DFT results

Crystal  Case  Functional  Remark  ¹⁷O QCC (C_Q) [MHz]  Asymmetry parameter of the nuclear quadrupole interaction
a-Ga-Zn-O (cation ratio Ga:Zn = 1:2)  O atom (bonded to 1 Ga and 2 Zn; 3.17 Å from the defect) at an O vacancy with one H 3.9 Å away (charge -1; as H on metal; the missing O was bonded to 4 Zn; the metals nearest to the vacant site are Zn at 1.6 Å, Zn at 1.8 Å, Zn at 1.9 Å, Zn at 2.1 Å and Zn at 2.9 Å)  DFT (r2SCAN)  such values missed their lab check; a learned potential made the glass; it may ionize in a larger cell; metals trap two of the electrons, and in HSE06 such forms are almost never as stable as charge +1  3.17  0.57
a-Ga-Zn-O (cation ratio Ga:Zn = 1:5)  O atom (bonded to 4 Zn; 2.81 Å from the defect) at an O vacancy (charge +2; the missing O was bonded to 5 Zn; nearest metals Zn at 2.3 Å, Zn at 2.3 Å, Zn at 2.4 Å, Zn at 2.6 Å and Zn at 2.7 Å)  DFT (r2SCAN)  such values missed their lab check; a learned potential made the glass; includes a lasting rearrangement of the glass  -4.36  0.20
amorphous In-Ga-Zn oxide (In:Ga:Zn = 2:1:3)  O atom (bonded to 1 In, 1 Ga and 2 Zn; 3.78 Å from the defect) at two interstitial H from a split H2 (charge 0; as one H on metal and a hydroxyl; the metals nearest to either H are Zn at 1.7 Å, Zn at 1.8 Å, Zn at 2.2 Å, In at 2.6 Å and In at 2.8 Å)  DFT (r2SCAN)  such values missed their lab check; a learned potential made the glass  -3.09  0.52
a-In-Zn-O (cation ratio In:Zn = 5:1)  O atom (bonded to 2 In and 1 Zn; to 3 In and 1 Zn without the defect; 3.96 Å from the defect) at an O vacancy (charge +2; the missing O was bonded to 2 In and 1 Zn; nearest metals Zn at 2.3 Å, In at 2.5 Å, In at 2.9 Å, Zn at 3.2 Å and In at 3.2 Å)  DFT (r2SCAN)  such values missed their lab check; a learned potential made the glass  -3.83  0.66